DFT-LDA predicts that tetragonal Ba2Cd2P2O (I4/mmm) (using the Ba2Sr2P2O cell parameters) has a D(E) averaged from about 0.2 eV below to about 0.2 eV above EF of 0.296 states/eV per atom.

r2SCAN+D3(BJ) gives orthorhombic TiCuB (Cmcm) (-2.25% biaxial strain in (001), no Poisson relaxation) a D(E) averaged from about 0.2 eV below to about 0.2 eV above EF of 0.313 states/eV per atom, an E_strain of 16.80 meV/atom and a mean in-plane stress (negative in compression) of -11.89 GPa.

DFT (r2SCAN) gives orthorhombic LaScC (Pmmn) a D(E) averaged from about 0.2 eV below to about 0.2 eV above EF of 0.857 states/eV per atom and a ρ × λ (directional average) of 31.81 10⁻¹⁶ Ω m².

DFT (PBEsol) predicts that orthorhombic TiNiSi2 (Pmn2_1) has a D(E) averaged from about 0.2 eV below to about 0.2 eV above EF of 0.369 states/eV per atom.

DFT (PBEsol) gives trigonal LuAu2AgGa2 (P-3m1) a D(E) averaged from about 0.2 eV below to about 0.2 eV above EF of 0.394 states/eV per atom, a Hill-averaged shear modulus GH of 34.31 GPa, a Hill-averaged Young's modulus of 93.23 GPa, a stiffness matrix element C11 of 190.9 GPa, a stiffness matrix element C12 of 106.0 GPa and a stiffness matrix element C13 of 80.91 GPa.

HISS predicts that tetragonal MgLu2Al7 (P-4m2) (remark: doubtful) has a D(E) averaged from about 0.2 eV below to about 0.2 eV above EF of 0.301 states/eV per atom.

OFR2 predicts that orthorhombic Cu3Ni3Sn2 (Fmmm) (+1.5% equibiaxial strain in (100)) has a D(E) averaged from about 0.2 eV below to about 0.2 eV above EF of 0.578 states/eV per atom.

HISS gives cubic Mo6RuCu (Pm-3) a D(E) averaged from about 0.2 eV below to about 0.2 eV above EF of 0.736 states/eV per atom.